When U2Co2Al (space group P4/mbm) is calculated with r2SCAN meta-GGA, the states at Fermi level with spin-orbit coupling is 1.12 per eV per atom.
We ran r²SCAN+rVV10 on TlYIn2Br6 (space group R3, #146) and found that its shear modulus is 3.6 GPa, its Young's modulus is 9.7 GPa, its Poisson ratio is 0.37, its density is 4.75 g/cm³, its hydrostatic bulk modulus is 8.2 GPa and its universal anisotropy index is 3.6.
We ran r²SCAN shifted to the HSE06 gap+SOC on FrBeF3 (space group Pnma, #62) and found that its refractive index at long wavelengths is 1.46, its electronic permittivity is 2.12, its refractive index at 589 nm is 1.46, its birefringence at long wavelengths is 0.013, its birefringence at 589 nm is 0.013 and its Abbe number is 87.
We ran r2SCAN meta-GGA on Ba3Pt4In2Ga2 (space group P-3m1, #164) and found that its states at the Fermi level per eV per atom of its element (Ba 5d) is 0.47, its states at the Fermi level per eV per atom of its element (Pt 5d) is 0.21, its states at the Fermi level per eV per atom of its element (In 5s) is 0.059, its states at the Fermi level per eV per atom of its element (In 5p) is 0.43, its states at the Fermi level per eV per atom of its element (Ga 4s) is 0.064 and its states at the Fermi level per eV per atom of its element (Ga 4p) is 0.90.
When Ni2GeSe3 (space group P-3m1, #164) is calculated with HSE06 hybrid DFT, the theoretical band gap is 0.00 eV.
We ran r²SCAN+rVV10 on KNa(SH)2 (space group C2/m, #12) and found that its theoretical band gap is 3.74 eV.
When KCrP2S7 (space group C2) is calculated with r2SCAN meta-GGA, the shear modulus is 12.0 GPa, the Young's modulus is 30.2 GPa, the Poisson ratio is 0.26, the density is 2.37 g/cm³, the hydrostatic bulk modulus is 18.2 GPa and the universal anisotropy index is 3.5.
We ran r2SCAN meta-GGA on Sr3AgAu3 (space group C2/m) and found that its resistivity times mean free path along worst axis is 31.9 ×10⁻¹⁶ Ω m².